Simulation summary

hybrid DFT (HSE06) predicts that a neutral Te vacancy defect (site 2 of 2) in Co2NiPdTe6 (space group R3) (30-atom supercell, referenced to the pure elements) (remark: doubtful: it includes the strain energy of another functional's geometry) has a formation energy E_f of 1.22 eV. DFT (r2SCAN) predicts that a neutral N vacancy (next to 3 Hf and 3 Zr) in HfZr2TaN4 (space group P3m1) (32-atom cell) has an average outward displacement of the defect's nearest neighbors of 0.022 Å and a displacement d_max of the most displaced host atom of 0.042 Å. DFT (r2SCAN) gives GaPt2Ti(10-10) surface (space group P63/mmc) (d_slab = 3.6 Å) an average nearest-neighbor distance of 2.469 Å, a geometric slab thickness excluding atomic radii of 2.793 Å and a minimum nearest-neighbour distance of 2.425 Å. HISS predicts that a neutral Ni antisite on the Sc site (next to 12 Ni and 4 Sc) in InNi8Sc3 (space group R3m) (cell size N_atoms = 36) (remark: doubtful: the average over energy may be far from the value at the Fermi level itself, and can even change the other way) has a density of electronic states g(E) within roughly 0.4 eV on either side of the Fermi level of 0.471 states/eV per atom. DFT-LDA predicts that I6Mg2V (space group P-31m) has a maximum local spin moment of 3.163 μB. DFT (PBEsol) gives K substituting for Ba (next to 3 Ba, 12 Mg and 1 Sr) in Ba3SrMg8 (space group P3m1) (1 in 9) a density of electronic states g(E) within roughly 0.4 eV on either side of the Fermi level of 0.800 states/eV per atom. PET-OMAD-S (machine-learned potential) predicts that Al4MgY(100) surface (space group Immm) (d_slab = 11.2 Å) has a surface energy γ of 1.06 J/m^2. MACE-MPA-0+D3(BJ) (machine-learned potential) gives MgO4Zn3(010) surface (space group P21/m) (d_slab = 4.5 Å) a surface energy γ of 2.09 J/m^2.